| formula | symmetry | case | theory | remark | result |
|---|---|---|---|---|---|
| α-quartz GeO2 | P3121 | Mg on Ge's site | PBE0 | - | charge-state transition level (-/2-) referenced to the VBM 3.22 eV |
| tetragonal Ir<sub>5</sub>Mg<sub>2</sub>GeB<sub>2</sub> | #127 | neutral vacant B site, B-rich conditions | r2SCAN meta-GGA | - | defect formation energy (no ionic relaxation) 1.63 eV; change in total magnetic moment 0.0 μB |
| hexagonal lanthana | #164 | diffusion of interstitial Ge, net charge 0 | HSE06 hybrid DFT | The lowest form's or the saddle's largest moves, in the smaller cell and then in HSE06, add up to over 0.8 Å, so HSE06's value is less sure | barrier to migration along the (0 0 1) plane 0.85 eV |
| Y4PtGa3 | Imm2 | (001) surface, ending in Y over Ga | r2SCAN meta-GGA | - | vacuum work function 2.90 eV |
| orthorhombic GaVO<sub>4</sub> (gallium vanadate) | #63 | Ga self-interstitial | HSE06 hybrid DFT | further charges may be stable | charge-state transition level (0/-) referenced to the VBM 4.12 eV; charge-state transition level (0/-) under the CBM 0.65 eV |
| cubic SnCaF<sub>6</sub> | #225 | vacant F site, in the growth regime where the defect forms most readily | r2SCAN with HSE06 band edges | - | formation energy ΔE<sub>f</sub> with the Fermi level at the center of the bandgap 0.80 eV |
| tetragonal InMg<sub>2</sub>CuS<sub>4</sub> | #121 | vacant Cu site | DD-RSH-CAM | further charges may be stable | charge-state transition level (0/-) referenced to the VBM 1.74 eV; charge-state transition level (0/-) under the CBM 1.60 eV |
| GaCrTaO6 | P42nm | - | r2SCAN meta-GGA | - | formation enthalpy -2.46 eV/atom |
| cubic Cu<sub>3</sub>CaO<sub>4</sub>(110) slab | #223 | outermost layer half a plane of CuO<sub>2</sub>, subsurface Cu | r2SCAN meta-GGA | - | average surface stress (f<sub>xx</sub> + f<sub>yy</sub>)/2 (positive in tension) 0.7 N/m |
| Cs2KVF6 | R-3m | (11-20) surface, ending in 2 F over Cs2KVF2, from the bulk band edges | r2SCAN+U | - | E<sub>vac</sub> − E<sub>VBM</sub> 4.63 eV |
| tetragonal NiMnLaGe<sub>2</sub>(101) slab | #119 | outermost layer Mn, subsurface Ge | r2SCAN meta-GGA | - | vacuum work function 4.06 eV |
| orthorhombic Zn<sub>4</sub>CdTe<sub>4</sub>S | #44 | antisite Te on the S sublattice, in the growth regime where the defect forms most readily | r2SCAN+rVV10 with HSE06 band edges | Its formation energy is below zero at every Fermi level, so either the crystal takes up this defect in bulk, or a competing phase that would limit it isn't listed | formation energy ΔE<sub>f</sub> with the Fermi level at the center of the bandgap -0.13 eV |